DFT results

non-crystalline In-Ga oxide of metal composition In:Ga = 3:1, O atom (bonded to 2 In and 1 Ga at 1.82 to 2.10 Å), defect-free, melt-quenched sample 2 / r²SCAN (remark: such values missed their lab check; a learned potential made the glass) / ¹⁷O NMR quadrupolar coupling parameter C_Q: 4.67 MHz / EFG tensor asymmetry: 0.33
a-InGaZnO4 obtained at a quenching rate of 3 K ps⁻¹, O atom (of a hydroxyl; neighbours Ga at 1.96 Å (which has 5 O), In at 2.40 Å (6 O), In at 2.53 Å (4 O), In at 2.57 Å (6 O); H at 1.026 Å; 1.03 Å from the defect) at interstitial H (charge -1; as a hydroxyl; nearest metals In at 2.3 Å, Ga at 2.5 Å, In at 2.5 Å, Ga at 2.8 Å and Zn at 3.0 Å) / LAK on r2SCAN geometries (remark: such values missed their lab check; a learned potential made the glass; metals trap two of the electrons, and in HSE06 such forms are almost never as stable as charge +1) / ¹⁷O NMR quadrupolar coupling parameter C_Q: -3.94 MHz / EFG tensor asymmetry: 0.47
gaseous ZnPh, name: phenylzinc / ωB97M-V//ωB97X-D3(BJ) / Zn 4s contribution to the orbital from which the electron is removed in vertical ionisation: 51 % / C 2p contribution to the orbital from which the electron is removed in vertical ionisation: 25 % / C 2s contribution to the orbital from which the electron is removed in vertical ionisation: 9 % / contribution from outside the free atoms' occupied shells to the orbital emptied by vertical ionisation: 14 % / hole-orbital RMS radius (vertical ionisation): 1.9 Å
MoOCl4* → MoCl4* + O* on Mo(110) already carrying 5.3 × 10¹⁴ Cl adatoms/cm², A = 1.12 nm² / optB88-vdW//rev-vdW-DF2 (remark: this method puts whole depositions too far uphill; the layer rearranges into a higher form than its reference, and a lower one may exist; it may split as it lands) / energy change of the surface reaction, each species adsorbed on its own: -0.84 eV
non-crystalline SiO2 with 4.1 surface OH groups per square nanometer, reaction O-H* + Si2H6 → O-SiH3* + SiH4, supercell area of 1.45 nm² / r2SCAN+rVV10 (remark: not checked against measurements; one patch of a glass that a learned potential made; the slab has a lower form) / net reaction energy with reactants and products at infinite separation: -1.11 eV
reaction RuF5(g) + 5/2 chd(g) → Ru(s) + 5/2 C6H6(g) + 5 HF(g), chd: 1,3-cyclohexadiene / ωB97M-V with measured sublimation enthalpies (remark: this method missed its lab check) / ΔrH(298 K): -6.43 eV
Si (space group Fd-3m, no. 227), ordered alloy with bismuth at a site fraction x = 1/16 on the silicon sublattice, charge-neutral Si15Bi cell with F-43m symmetry, under [111] uniaxial tensile stress, remaining stresses zero / r²SCAN / relative change in volume ΔV/V0 under 15% tensile strain: 10.5 % / relative change in volume ΔV/V0 under 16% tensile strain: 11.4 % / relative change in volume ΔV/V0 under 17.5% tensile strain: 12.7 % / relative change in volume ΔV/V0 under 20% tensile strain: 15.2 %
O_i at an asymmetric Σ27 GB in bcc W ((1 -4 1)/(-11 -4 5), 35.4°), MLFF-screened site, rank 29 out of 88 counting from the most stable, areal solute concentration 0.78 atoms/nm² / r²SCAN (remark: not checked against measurements; the solute changed the boundary's structure) / energy of segregation from the most favorable bulk W site (negative for exothermic segregation): -2.46 eV
slab model of the orthorhombic Pca21 HfO2 (111) surface (free-standing, 5 cation layers), polar c axis, 45 Å² surface cell with 4 H2O adsorbed per face and 1 H⁺ moved from the P+ face to the P− face / one-shot HSE06 on r2SCAN+rVV10 orbitals and geometries (remark: not checked against measurements; some molecules are loosely bound and turn easily; sensitive to the arrangement of H; the k-mesh can miss a band edge) / electron affinity from the bulk CBM at the positive polar surface: 0.75 eV / electron affinity χ of the negatively poled surface, referenced to the bulk conduction band minimum: -0.25 eV
single gas-phase pair of neutral Ti atoms, lowest electronic state found, unrestricted calculation / scalar-relativistic MP2 (remark: unlike r2SCAN's) / number of unpaired electrons (nα − nβ) at r = 0.9 Å: 0.00 / number of unpaired electrons (nα − nβ) at r = 1 Å: 2 / number of unpaired electrons (nα − nβ) at r = 1.1 Å: 2 / number of unpaired electrons (nα − nβ) at r = 1.2 Å: 2 / number of unpaired electrons (nα − nβ) at r = 1.3 Å: 2 / number of unpaired electrons (nα − nβ) at r = 1.6 Å: 0.00
amorphous phase of In-Ga-Zn-O with 2:1:2 cation stoichiometry, Zn atom (bonded to 4 O; 3.39 Å from the defect) at interstitial H (charge +1; as a hydroxyl; nearest metals In at 2.6 Å, In at 2.7 Å, Zn at 2.7 Å, Zn at 2.8 Å and Zn at 3.0 Å) / r²SCAN (remark: such values missed their lab check; a learned potential made the glass) / C_Q(⁶⁷Zn): 24.4 MHz / EFG tensor asymmetry: 0.84
clean copper (111) surface, reaction Hf(NMe2)4 → Hf(NMe2)3* + NMe2* (Hf(NMe2)4 = tetrakis(dimethylamido)hafnium) at a full inhibitor layer of pivalic acid (bound by tBuCOOH → C5H9O2* + ½ H2; 3.4 per nm²), 1.48 nm² supercell, gas pressure 10 Pa / transition-state theory on r2SCAN+rVV10 (remark: not checked against measurements; a higher saddle may lie on the way; an unconfirmed saddle; the inhibitors move aside, over an unknown barrier; with estimated vibrations) / log10 of the prefactor of the reaction from the adsorbed state in s⁻¹ at 250 °C: 9.9 / log10[k(250 °C)/s⁻¹] for the adsorbed precursor state reacting: -13.2
SiH4 on fluorinated wurtzite ZnO(0001) (5.6 bridging F/nm²), associative (non-dissociative) adsorption at 0.92 nm⁻² / RPBE-D3//r2SCAN+rVV10 (remark: not checked against measurements; the slab has an unscreened polarization field; a bond of the surface opens) / electronic adsorption energy ΔE_ads, exothermic negative: -0.26 eV
decomposition AlBrI3* → AlI3* + Br* over Al-terminated γ-TiAl(110) / harmonic transition-state theory on RPBE//rev-vdW-DF2 (remark: a reactant or product has no intact minimum) / log10 of the forward rate constant in s⁻¹ at 200 °C: 7.7 / log10 of the forward rate constant in s⁻¹ at 300 °C: 8.5 / log10 of the forward rate constant in s⁻¹ at 400 °C: 9.0
conversion of adsorbed TaCl5 and adsorbed AlCl3 into adsorbed AlCl4 and adsorbed TaCl4 on Al-terminated Al3Ta(110) / harmonic transition-state theory on r2SCAN+rVV10//rev-vdW-DF2 (remark: the same calculation in rev-vdW-DF2 missed its lab check on barriers; the program warned about an electronic state; close to its periodic image, so may depend on the cell's size; the barrier may be too low, as DFT didn't follow the whole path) / log10 kb (s⁻¹ per site, unit coverages) at 300 °C: -0.9
amorphous TiN with one added La atom, inserted into the largest voids, then relaxed, average over sites / PBEsol on r2SCAN geometries (remark: the same calculation in r2SCAN missed its lab check; a learned potential made the glass; single hops understate the barrier to diffusion) / activation energy of the lowest-barrier elementary jump: 2.25 eV / solution energy at the easiest hop's saddle against bulk La: 2.29 eV